First-principles data

| compound | symmetry | case | functional | remark | result |
|---|---|---|---|---|---|
| MgMoN2 | P63/mmc | W substituting for Mo, 1 in 8 | DD-RSH-CAM | - | theoretical widest gap near the Fermi level 1.261 eV; theoretical gap between filled and empty levels 1.261 eV |
| indium gallium aluminum selenide (InGa2AlSe4) | #156 | neutral Al antisite on the Se site (site 3 of 8), 48-atom host supercell | HSE06+D3(BJ) | doubtful: the k-mesh, or the interpolation on it, may be too coarse | theoretical widest gap near the Fermi level 0.502 eV; net spin moment of the cell 0.000 μB; largest spin moment on one atom 0.000 μB |